Within vdW-DF-cx, In2Te (Cmcm) (+2% biaxial strain in the (100) plane) is found to have a DOS near E_F (about ±0.2 eV) of 0.407 states/eV per atom, a strain-induced change in total energy of 3.977 meV/atom and a mean in-plane stress (negative in compression) of 0.957 GPa.
Within DFT-PBEsol, cubic CuNi₃N (Pm3̄m, cubic) is found to have a formation enthalpy of -0.06 eV per atom.
Within DFT-PBEsol, ZrPd6In (P4/mmm) is found to have a formation enthalpy of -0.70 eV per atom.
Within PET-OMat-S (machine-learned potential), AgNi2Sn (P4/mmm) (remark: without LO-TO splitting) is found to have a top zone-centre optical mode of 210 cm^-1.
Within DFT-r2SCAN, cubic ZnAgPd₂ (Fm3̄m, cubic) (P = 16 GPa) is found to have a lowest optical-branch frequency at the BZ center (negative for an imaginary mode) of 175.5 cm^-1.
MnCoNiTl (F-43m) (on the lattice of MnCoNiSn) was studied in DFT-r2SCAN, where its lowest optical-branch frequency at the BZ center (negative for an imaginary mode) equals 176.2 cm^-1.
CsLiHgSe2 (I-4m2) was studied in DFT-PBEsol, where its θ_D from the mean sound velocity equals 170.3 K.
Y2ScInN4 (I4/mmm) was studied in PET-OMAD-S (machine-learned potential), where its bulk modulus K equals 162 GPa.
tetragonal Ca₂RbCsP₂ (P4mm, tetragonal) was studied in DFT-r2SCAN, where its average volume per atom equals 34.1 Å³/atom.
monoclinic MoTeS₄ (P2/m, monoclinic) (+1% (100) biaxial strain) was studied in DFT (LDA), where its DOS near E_F (about ±0.2 eV) equals 0.726 states/eV per atom, its spin polarisation of the electronic states near the Fermi level equals -1.19 % and its highest spin magnetic moment among all atomic sites equals 0.732 Bohr magnetons.
orthorhombic Sn₄AuPtMg₂Ba₄ (Imm2, orthorhombic) was studied in SOGGA11, where its calculated band gap equals 0.00 eV.
tetragonal hafnium germanate (I4₁/amd, tetragonal) was studied in DFT-r2SCAN, where its frequency of the highest optical mode at Γ in the computed cell equals 921.5 cm^-1.